Computed values

According to r2SCAN+U, MoTaSr2O6 (No. 225) has a V/N of 13 A^3/atom.
At the DFT-r2SCAN level, BaCl2O6 (No. 43) shows a magnetization M of 0.0 Bohr magnetons per atom.
According to G0W0 with the Bethe-Salpeter equation (from r2SCAN), AlLiK2H6 (No. 166) has a G0W0-BSE energy of the first direct exciton of 5.08 eV and a calculated electron–hole binding energy counted in the optical gap E_opt of 0.58 eV.
In the lab, FeBe2 (P63/mmc) shows a density of 4.632 g/cm³ (X-ray density). According to DFT-r2SCAN, C14 FeBe2 (P63/mmc) has a ρ of 4.74 g cm⁻³, an energy relative to competing phases of -88 meV/atom, an atomization energy per atom of 4.32 eV/atom and a DOS at EF of 0.27 per eV per atom.
According to DFT-r2SCAN, HgGd3B (No. 221) has a G of 27 GPa and an elastic modulus of 70 GPa.
According to DFT-r2SCAN, GaMn3 (No. 221) has an enthalpy of formation of -0.1 eV/atom.
According to spin-polarised G₀W₀@HSE06, rutile NiF2 (start: HSE06) has an onset of empty d states above EC in HSE06-based G0W0 of 0.58 eV.
According to DFT-r2SCAN, ThAsN (No. 129) has an enthalpy of formation of -1.5 eV/atom.